With PET-OMat-S (machine-learned potential), we obtain for a (11-20) slab of RbCrSe2 (R3m) (3.8 Å film) a surface energy per unit area of 0.18 J m⁻². With r2SCAN+SOC, we obtain for a (101) slab of Sc2NbSi2 (P4/mbm) (13.0 Å film) (remark: doubtful: it includes the strain energy of another functional's geometry) a surface energy per unit area of 2.03 J m⁻². With GGA-PBEsol, we obtain for chlorine replacing oxygen in rhombohedral BiFeO3 (R3c) (1 in 18) a substitutional energy of 2.05 eV. Calculations on zinc replacing gallium (next to 8 Ga and 1 Ge) in Ga8Ge (C2/m) (1 in 24) with GGA-PBEsol yield a D(E) averaged from about 0.4 eV below to about 0.4 eV above EF of 0.405 states/eV per atom.